First-principles data

HSE predicts that Mg$_{2}$AgGaS$_{4}$(100) surface (I$\bar{4}$2m) (d$_{slab}$ = 11.4 Å) has an electron affinity of 4.42 eV.

GGA-PBEsol gives PtSbSe (P2$_{1}$3) a density of states within about 0.4 eV of the Fermi level of 0.410 states/eV per atom.

r²SCAN gives Pd substituting for Ni in HNiOF (R3m) (1 in 7) a lattice constant a of 3.113 Å, a lattice constant c of 14.12 Å, a mean distance from the doped site to its 6 nearest neighbours of 2.204 Å and a change in volume per atom of 2.948 %.

r²SCAN predicts that the (001) surface of SiGe (P4122) (9.7 Å film, hydrogen-capped) has an electron affinity of 3.57 eV.

r²SCAN gives neutral antisite Zn on the Te sublattice (next to 4 Zn) in ordered Hg$_{0.25}$Zn$_{0.75}$S$_{0.25}$Te$_{0.75}$ (P3m1) (supercell size: 32 atoms) a mean outward shift of the defect site's first shell of neighbours of 0.076 Å and a largest shift of a host atom of 0.457 Å.

r²SCAN predicts that HgZn4S2Te3 (R3m) has a lattice constant a of 4.178 Å, a lattice constant c of 51.74 Å, a density of 5.790 g/cm³, a mean distance to the nearest neighbour of 2.488 Å and a shortest distance between two atoms of 2.323 Å.

HSE predicts that a neutral Ga vacancy (site 1 of 2) in CrGa$_{2}$AlO$_{6}$ (R3) (supercell size: 40 atoms) (remark: doubtful) has a theoretical widest gap near the Fermi level of 2.157 eV.

MACE-MPA-0 (machine-learned potential) predicts that Ta4Ga2C (Pbam) has a lowest optical phonon at the zone centre (negative if imaginary) of 61.93 cm⁻¹.